Calculated properties

According to binary-encounter-Bethe (BEB) theory on G0W0 levels//ωB97X-D3(BJ), gaseous NbO2Cl (name: chlorodioxoniobium) (remark: not checked against measurements) has an electron-impact ionization rate coefficient (Maxwellian electrons, kT = 2 eV) of 1.7e-16 m³/s, an electron-impact ionization rate coefficient (Maxwellian electrons, kT = 3 eV) of 1.7e-15 m³/s, an electron-impact ionization rate coefficient (Maxwellian electrons, kT = 5 eV) of 1.3e-14 m³/s and an electron-impact ionization rate coefficient (Maxwellian electrons, kT = 10 eV) of 7.1e-14 m³/s.